First-principles data

When the (100) surface of Sr3SiO5 in P4/ncc (ending in Sr over O, from the bulk band edges) is calculated with DFT-HSE06, the ionisation energy is 4.41 eV.